Calculations on half-Heusler AsCdLi in F-43m with r²SCAN yield a magnetic moment of 0.00 μ_B/atom.
Calculations on As2Ca4S in I-42d with r²SCAN yield a magnetic moment of 0.00 μ_B/atom.